DFT results

tetragonal B2AsP [I-42d]; DFT-r2SCAN; calculated direct band gap 1.56 eV